First-principles data

Q: What does DFT-r2SCAN give for Zn₂Zr₂Sc (Cmcm, no. 63)?
A: The interband ε2 averaged over 800–2500 nm is 37.

Task: estimate the r2SCAN+rVV10 result for Pd₃YBa₂Sb₄ (P4̄m2, no. 115).
Answer: interband ε2 averaged over 800–2500 nm 15

Task: estimate the DFT-r2SCAN result for Be₈Re₃Ta (P3m1, no. 156).
Answer: interband ε2 averaged over 800–2500 nm 40

Task: estimate the DFT-r2SCAN result for AlNb₅As₂ (I4/mcm, no. 140).
Answer: interband ε2 averaged over 800–2500 nm 46